DFT results

[HSE06] cesium lead copper fluoride Cs₃Pb₄CuF₁₂ in I4̄2m, No. 121: enthalpy of formation = -2.4 eV atom⁻¹